monoclinic Hf₀.₅Zr₀.₅O₂, space group P21/c, with Ge substituted on 6.25% of the cation sublattice, coherent with the (001) plane of the polar phase at -3% biaxial strain, in its own most stable orientation, one SQS supercell (Hf₁₅Zr₁₅Ge₂O₆₄)
functional: r2SCAN
remark: not checked against measurements
mean static permittivity (at fixed strain): 18.2
static permittivity normal to the film (at fixed strain, with its long axis along the film's normal and its twofold axis in the film's plane): 15.5
mean optical permittivity: 4.71
lowest principal static permittivity (at fixed strain): 15.2
middle principal static permittivity (at fixed strain): 19.3
highest principal static permittivity (at fixed strain): 20.1

(Ga,Sc):Hf₀.₅Zr₀.₅O₂, tetragonal P42/nmc, 6.25% Ga plus 6.25% Sc cation-site substitution with compensating vacancies on 3.12% of O sites, cell and ions relaxed to zero stress, single Hf₁₄Zr₁₄Ga₂Sc₂O₆₂ SQS cell
functional: HSE06
remark: the same calculation in r2SCAN+rVV10 missed its lab check
mean static permittivity (at fixed strain): 30.3
lowest principal static permittivity (at fixed strain): 25.6
middle principal static permittivity (at fixed strain): 31.7
highest principal static permittivity (at fixed strain): 33.6

Ba₂TiO₄ (Ruddlesden-Popper), (001) film at +2% biaxial strain, space group Cmcm, the ideal Ruddlesden-Popper cell's axes a ≤ b, single domain at 0 K and fixed strain
functional: LDA
remark: the same calculation in r2SCAN+rVV10 missed its lab check
mean static permittivity: 41.8
static permittivity normal to the film: 18.3
static permittivity along a: 53.5
static permittivity along b: 53.5
static permittivity along c: 18.3

P21/c HfO₂ with 6.25% of the cations replaced by Al and 6.25% by Ta, cell and ions relaxed to zero stress, single Hf₂₈Al₂Ta₂O₆₄ SQS cell
functional: PBEsol
mean static permittivity (at fixed strain): 18.8
lowest principal static permittivity (at fixed strain): 15.6
middle principal static permittivity (at fixed strain): 19.6
highest principal static permittivity (at fixed strain): 21.4